DFT results

Ba<sub>2</sub>Pd<sub>4</sub>CuSn<sub>3</sub> in P-4m2, no. 115; r²SCAN; imaginary part of the interband dielectric function at 3 eV 7.3; imaginary part of the interband dielectric function at 5 eV 5.3
TiOsP in P-62m, no. 189; r²SCAN; imaginary part of the interband dielectric function at 0.5 eV 39; imaginary part of the interband dielectric function at 0.75 eV 44; imaginary part of the interband dielectric function at 1 eV 27; imaginary part of the interband dielectric function at 1.25 eV 22; imaginary part of the interband dielectric function at 1.5 eV 24; imaginary part of the interband dielectric function at 2 eV 23
Au<sub>3</sub>SbTe in R3m, no. 160; r2SCAN+rVV10; imaginary part of the interband dielectric function at 0.5 eV 6.6; imaginary part of the interband dielectric function at 0.75 eV 5.5; imaginary part of the interband dielectric function at 1 eV 4.7; imaginary part of the interband dielectric function at 1.25 eV 3.6; imaginary part of the interband dielectric function at 1.5 eV 3.2; imaginary part of the interband dielectric function at 2 eV 14
Ni3Pt4Si in I4/mmm; r²SCAN; imaginary part of the interband dielectric function at 0.5 eV 63; imaginary part of the interband dielectric function at 0.75 eV 58; imaginary part of the interband dielectric function at 1 eV 54; imaginary part of the interband dielectric function at 1.25 eV 38; imaginary part of the interband dielectric function at 1.5 eV 29; imaginary part of the interband dielectric function at 2 eV 24
NdAl2Ge2 in P-3m1; r²SCAN; imaginary part of the interband dielectric function at 0.5 eV 2.0; imaginary part of the interband dielectric function at 0.75 eV 13; imaginary part of the interband dielectric function at 1 eV 27; imaginary part of the interband dielectric function at 1.25 eV 16; imaginary part of the interband dielectric function at 1.5 eV 14; imaginary part of the interband dielectric function at 2 eV 13
V<sub>2</sub>CoNiIr<sub>2</sub>Al<sub>2</sub> in P-4m2, no. 115; r²SCAN; imaginary part of the interband dielectric function at 3 eV 28; imaginary part of the interband dielectric function at 5 eV 8.8
BaCa<sub>4</sub>Mg<sub>5</sub> in P4/mmm, no. 123; r²SCAN; imaginary part of the interband dielectric function at 3 eV 5.0; imaginary part of the interband dielectric function at 5 eV 2.0
SrCaPd in P2<sub>1</sub>/c, no. 14; r²SCAN; imaginary part of the interband dielectric function at 0.5 eV 62; imaginary part of the interband dielectric function at 0.75 eV 47; imaginary part of the interband dielectric function at 1 eV 29; imaginary part of the interband dielectric function at 1.25 eV 20; imaginary part of the interband dielectric function at 1.5 eV 15; imaginary part of the interband dielectric function at 2 eV 7.4
W2N3 in Cm; r²SCAN; imaginary part of the interband dielectric function at 3 eV 12; imaginary part of the interband dielectric function at 5 eV 11
CaY2Zn9 in R-3m; r²SCAN; imaginary part of the interband dielectric function at 3 eV 15; imaginary part of the interband dielectric function at 5 eV 6.7
YZn<sub>4</sub>Ga<sub>3</sub> in P4/mmm, no. 123; r²SCAN; imaginary part of the interband dielectric function at 0.5 eV 42; imaginary part of the interband dielectric function at 0.75 eV 39; imaginary part of the interband dielectric function at 1 eV 30; imaginary part of the interband dielectric function at 1.25 eV 25; imaginary part of the interband dielectric function at 1.5 eV 17; imaginary part of the interband dielectric function at 2 eV 21
Ca<sub>2</sub>IrCuAl in Imm2, no. 44; r²SCAN; imaginary part of the interband dielectric function at 3 eV 8.8; imaginary part of the interband dielectric function at 5 eV 3.8